Calculated properties

GaAs (gallium(III) arsenide), Se–Cu defect pair (SeAs–CuGa), charge -1, atom: As with 1 Cu at 2.35 Å and 3 Ga at 2.42 to 2.43 Å, 2.4 Å from the defect; r²SCAN; As Bader charge q (ground state): -0.59 e; change in As Bader charge relative to the perfect crystal: 0.08 e